## low-density a-InGaZnO4 (ρ = 5.24 g/cm³), Ga atom (bonded to 4 O; 3.80 Å from the defect) at an O vacancy (charge 0; the missing O was bonded to 2 Ga and 1 Zn; nearest metals Zn at 1.5 Å, Ga at 1.5 Å, Ga at 2.6 Å, In at 3.3 Å and In at 3.8 Å)
HSE06 on r2SCAN geometries results
remark: such values missed their lab check; a learned potential made the glass; includes a lasting rearrangement of the glass
NQCC C_Q for Ga-71: 19.1 MHz

## tetragonal (P42/nmc) ZrO2 with Ge on 6.25% of the cation sites and uncompensated vacancies on 1.56% of the O sites, stress-free, one quasi-random Zr30Ge2O63 cell
GGA-PBEsol results
remark: not checked against measurements
theoretical Eg (counting any defect levels): 2.81 eV

## 4H-SiC (P6_3mc), hydrogen in an interstitial position adjacent to nitrogen in an interstitial position, 4H polytype, charge +1, Cs symmetry, local vibrational mode: the highest of 5, mainly a stretch of C-H
r2SCAN meta-GGA results
harmonic vibrational frequency: 2993 cm-1
harmonic frequency with the defect's H replaced by D: 2190 cm-1
ω_harm (one ¹²C → ¹³C, 1.09 Å from defect H): 2985 cm-1

## amorphous SiO2 with 4.1 OH per 100 Å² of surface, reaction O-[C3H9Si]* + AlEt3 → O-AlEt2* + [C3H9Si]Et (AlEt3 = triethylaluminium) at a full inhibitor layer of (dimethylamino)trimethylsilane (bound by SiMe3(NMe2) + H* → SiC3H9* + C2H7N; 2.8 per nm²), 1.45 nm² supercell, gas pressure 10 Pa
transition-state theory on rev-vdW-DF2//r2SCAN+rVV10 results
remark: not checked against measurements; one patch of a glass that a learned potential made; the slab has a lower form; with estimated vibrations
log10(r_net / s⁻¹) per site at 150 °C, competing reactions neglected: -20.1
log10(r_net / s⁻¹) per site at 250 °C, competing reactions neglected: -17.0
log10(r_net / s⁻¹) per site at 350 °C, competing reactions neglected: -14.8